We ran HSE06 on a (110) slab of AlCr₄ (about 9 Å thick ({310} on the underlying cubic axes)) and found that its work function is 3.92 eV.
When the (001) facet of Ti₃Ge [Cmcm] (9.1 Å film) is calculated with MVS, the work function is 4.23 eV.
We ran HSE06+D3(BJ) on a freestanding sheet of WTa₃Se₈ [Cm] (2 layers) and found that its work function is 5.52 eV.
We ran TM on the (110) surface of ZrRuSb [F-43m] (11.1 Å film) and found that its work function is 3.90 eV.
When the (0001) surface of UPt3 [P63/mmc] (5.0 Å film) is calculated with LDA, the work function is 4.76 eV.
We ran HSE06 on the (110) facet of FeHfScMg [P4mm] (10.8 Å film) and found that its work function is 3.73 eV.
When the (001) surface of CaAuAl2 [Cmcm] (10.5 Å film) is calculated with GGA-PBEsol, the work function is 4.12 eV.
When the (110) facet of NiNb [P4/mmm] (13.4 Å film) is calculated with GGA-PBEsol, the work function is 4.19 eV.
When the (11-20) surface of TiNb3C3 [R3m] (4.6 Å film) is calculated with HSE06, the work function is 3.57 eV.
When the (101̄0) facet of ZnMo₂ [P3̄m1] (7.7 Å film) is calculated with r2SCAN+D3(BJ), the work function is 3.76 eV.
We ran r2SCAN+SOC on the (100) facet of Ag₅Pt₆ [C2/m] (22.1 Å film) and found that its work function is 5.22 eV.
When the (100) surface of SrHfIr2Al [I-4m2] (17.0 Å film) is calculated with GGA-PBEsol, the work function is 3.65 eV.
We ran r2SCAN+rVV10 on the (101) facet of Cu₄Ni₂Ca [I4/mmm] (7.6 Å film) and found that its work function is 4.64 eV.
When the (112̄0) facet of NbHfVC₃ [P3m1] (9.4 Å film) is calculated with HSE06, the work function is 3.61 eV.
When the (0001) surface of Mg3Pd4Al2 [P-3m1] (8.4 Å film) is calculated with GGA-PBEsol, the work function is 3.29 eV.
When the (110) facet of TiSe [Pnma] (4.5 Å film) is calculated with LDA, the work function is 4.20 eV.
We ran GGA-PBEsol on the (110) facet of InPd₂ [C2/m] (14.7 Å film) and found that its work function is 4.46 eV.
When the (110) facet of ZnIrMnTi [F4̄3m] (6.3 Å film) is calculated with LDA (remark: doubtful), the work function is 4.75 eV.
When a freestanding sheet of ReTa₂S₅Se [Cm] (2 layers) is calculated with rVV10 (remark: doubtful), the work function is 6.03 eV.
We ran r2SCAN+SOC on the (110) facet of PtRhW [Imm2] (8.9 Å film) and found that its work function is 5.16 eV.
We ran HISS on the (100) facet of GaNiPdMn [I4̄m2] (9.5 Å film) and found that its work function is 4.29 eV.
When the (001) surface of PtPd8 [I4/mmm] (7.8 Å film) is calculated with GGA-PBEsol, the work function is 5.26 eV.
We ran GGA-PBEsol on the (001) facet of Ag₅Au₆Ge [Immm] (6.1 Å film) and found that its work function is 4.84 eV.
We ran r²SCAN on the (112̄0) facet of RhCr₂N [R3m] (5.4 Å film) (remark: doubtful) and found that its work function is 4.37 eV.
We ran HSE06 on the (110) surface of LuZn2 [Imma] (9.1 Å film) and found that its work function is 3.44 eV.
We ran GGA-PBEsol on the (001) facet of Cu₅Ni₆Ta [P2/m] (18.4 Å film) and found that its work function is 4.97 eV.
We ran r2SCAN+D3(BJ)-ATM on a sheet of Zr3TaS8 [R-3m] (3 layers) and found that its work function is 5.34 eV.
We ran r²SCAN on the (10-10) surface of Sr2PtIn6 [P-3m1] (22.8 Å film) and found that its work function is 3.12 eV.
When a sheet of Nb2WS4Se2 [Cm] (2 layers) is calculated with r²SCAN (remark: doubtful), the work function is 6.09 eV.
We ran r²SCAN on a (101̄1) slab of Ag₂Pd₇ (about 11 Å thick ({311} on the underlying cubic axes), with Li for the outermost Ag) and found that its work function is 4.31 eV.
When a (101) slab of Ru₂WTa₃ (about 9 Å thick ({310} on the underlying cubic axes)) is calculated with HSE03, the work function is 4.27 eV.
When the (10-10) surface of CaNi2Ga [P63/mmc] (10.6 Å film) is calculated with HSE06, the work function is 3.27 eV.